First-principles data

Formula; Space group; System; Theory; Remark; Principal ²⁹Si hyperfine value (smallest in size) [MHz]; Principal ²⁹Si hyperfine value (middle in size) [MHz]; Principal ²⁹Si hyperfine value (largest in size) [MHz]
diamond cubic Si; Fd-3m; Be on Si's site, charge -1, spin 1/2, about Cs symmetry, nucleus: Si with 4 Si at 2.36 to 2.37 Å, 3.91 Å from the atom with the most spin, mean of 2 alike; hybrid DFT (HSE06); "probably depends on the cell's size; the isotropic part lacks core polarization"; -3.11; -3.37; -16.3
β-carborundum; -; Sc_Si center, 3C polytype, charge 0, spin 1/2, about C3v symmetry, nucleus: Si with 4 C at 1.88 to 1.89 Å, 3.57 Å from the atom with the most spin, mean of 3 alike; hybrid DFT (HSE06); the isotropic part lacks core polarization; 0.50; 1.05; 1.19
beta-trisilicon tetranitride; -; nearest-neighbor Ti_Si–P_Si pair, charge -2, spin 1/2, about C1 symmetry, nucleus: Si with 4 N at 1.67 to 1.77 Å, 2.96 Å from the atom with the most spin; hybrid DFT (HSE06); the isotropic part lacks core polarization; -20.2; -20.9; -23.2
zinc-blende SiGe; F-43m; Ni on Si's site, an ordered alloy, charge -2, spin 1, about C3v symmetry, nucleus: Si with 4 Ge at 2.38 to 2.41 Å, 4.02 Å from the atom with the most spin, mean of 3 alike; hybrid DFT (HSE06); "rough, as it's sensitive to the k-mesh; the isotropic part lacks core polarization"; 4.27; 4.38; 4.81